Calculated properties

Task: estimate the HSEsol result for an As_{P}× center (site 2 of 3) in monoclinic ordered AlP0.375As0.625 (Cm, monoclinic) (32-atom cell).
Answer: calculated largest gap near E_F 2.005 eV and calculated highest occupied to lowest unoccupied eigenvalue gap 2.005 eV